Calculated properties

## tetragonal silver indium telluride in I-42d, uniaxial strain ∥ [110]: +1.5%
r2SCAN results
lowest ω_opt(Γ) (< 0 if imaginary): 29.01 cm⁻¹

## TaVW2 in Imm2, on the lattice of TaNbW2
PBEsol results
electron-phonon coupling constant λ: 0.402
mean free path le of conduction electrons at 300 K: 7.831 nm